Simulation summary

With r2SCAN meta-GGA, we obtain for RbBeNbO4 [P2_1, monoclinic] an electronic permittivity of 3.04, a lowest optical vibration at Γ of 50 cm⁻¹ and a highest vibration at Γ, with the longitudinal shift of 948 cm⁻¹. Calculations on huntite-type holmium aluminium borate with r2SCAN meta-GGA yield an electronic permittivity of 3.08, a lowest optical vibration at Γ of 72 cm⁻¹, a highest vibration at Γ, with the longitudinal shift of 1468 cm⁻¹ and a mean frequency of the polar vibrations of 128 cm⁻¹. Calculations on BaSr3N2Cl2 [R3m, rhombohedral] with r2SCAN meta-GGA yield an electronic permittivity of 4.50. Calculations on o'-phosphorus(V) oxide with r2SCAN meta-GGA yield an electronic permittivity of 2.58, a lowest optical vibration of 60 cm⁻¹, a highest vibration at Γ, with the longitudinal shift of 1415 cm⁻¹ and a polar coupling factor 1/ε∞ − 1/ε0 of 0.207. With r2SCAN meta-GGA, we obtain for NaTcSiO6 [F-43m, cubic] an electronic permittivity of 9.13, a lowest optical vibration of -106 cm⁻¹ and a highest vibration at Γ, with the longitudinal shift of 978 cm⁻¹. Calculations on sodium metaantimonite [C2/c, monoclinic] with HSE06 hybrid DFT yield an electronic permittivity of 3.62, a lowest optical vibration at Γ of 87 cm⁻¹ and a highest vibration at Γ, with the longitudinal shift of 674 cm⁻¹. With r2SCAN meta-GGA, we obtain for YPaPoO6 [C2/m, monoclinic] an electronic permittivity of 5.91, a lowest optical vibration at Γ of -75 cm⁻¹ and a highest vibration at Γ, with the longitudinal shift of 629 cm⁻¹. Calculations on K2Lu2SnO6 [Cmcm, orthorhombic] with r2SCAN meta-GGA yield an electronic permittivity of 3.22, a lowest optical vibration at Γ of 30 cm⁻¹ and a highest vibration at Γ, with the longitudinal shift of 569 cm⁻¹. With r2SCAN meta-GGA, we obtain for KSbP2Se6 [P2_1, monoclinic] an electronic permittivity of 6.75. With r2SCAN meta-GGA, we obtain for antifluorite dimagnesium germanide [Fm-3m, cubic] an electronic permittivity of 12.93. Experimentally, it has an electronic permittivity of 13.9. Calculations on Ra2SmTaO6 [Fm-3m] with r2SCAN meta-GGA yield an electronic permittivity of 4.34, a lowest optical vibration at Γ of 48 cm⁻¹, a highest vibration at Γ, with the longitudinal shift of 803 cm⁻¹ and a mean frequency of the polar vibrations of 118 cm⁻¹. Calculations on PbLaLuS4 [Pnma, orthorhombic] with r2SCAN meta-GGA yield an electronic permittivity of 7.28, a lowest optical vibration at Γ of 25 cm⁻¹, a highest vibration at Γ, with the longitudinal shift of 308 cm⁻¹ and a mean frequency of the polar vibrations of 48 cm⁻¹.